First-principles data

Q: What does r2SCAN on r2SCAN+rVV10 geometries give for a surface Hf atom (bonded to 6 O; 2.1 Å below the surface's top heavy atom) of bare amorphous HfO2 (remark: one small patch, and a learned potential made the glass)?
A: The Hf Bader charge (ground state) is 2.58 e and the net Bader charge of the core-ionized hafnium atom, core-hole charge included is 2.69 e.

Q: What does r2SCAN+rVV10 give for single Hf atom on suspended graphene with a hexavacancy (one C6 ring missing) whose 6 rim atoms are each saturated with one H (at its landing site)?
A: The net Bader charge of Hf is 1.09 e, the Hirshfeld-partitioned spin magnetization on Hf is 1.59 μ_B, the net spin moment is 2 μ_B and the d_min(Hf–C) is 2.28 Å.